Formula  System  Method  Remark  Trap charge state in equilibrium with EF at Ev of 4H-SiC [e]  Lowest-formation-energy charge state at the 4H-SiC conduction band minimum [e]
V_O near the nitrided SiO2/polar-face 4H-SiC interface  depth 1.5 Å in a-SiO2 from interface 2, C-face 4H-SiC(000-1)/nitrided SiO2, site bound to 2 Si  DFT (r2SCAN)  one site in one model; shallow levels aren't counted  2  0.00